Computed values

[PBEsol on HSE06 geometries] α-Al2O3, C substitutional on O (C_O), charge 0, spin 1, about C2 symmetry, nucleus: Al with 5 O at 1.86 to 1.99 Å and 1 C at 1.94 Å, 1.94 Å from the atom with the most spin, mean of 2 alike: ²⁷Al quadrupolar coupling constant = -10.5 MHz, Voronoi spin population of the atom = 0.032 electrons
[r2SCAN on HSE06 geometries] w-AlN, Cl substitutional on N (Cl_N), charge +1, spin 1/2, about Cs symmetry, nucleus: Al with 4 N at 1.87 to 1.90 Å, 3.32 Å from the atom with the most spin: ²⁷Al quadrupolar coupling constant = -1.75 MHz, Voronoi spin population of the atom = 0.011 electrons
[DD-PBE0 on HSE06 geometries] monoclinic ZrO2, Al substitutional on Zr (Al_Zr), charge +1, spin 1, about C1 symmetry, nucleus: Al with 6 O at 1.85 to 2.10 Å, part of the defect, 2.1 Å from the atom with the most spin (remark: a lower, rearranged state exists): ²⁷Al quadrupolar coupling constant = 6.23 MHz, Voronoi spin population of the atom = -0.010 electrons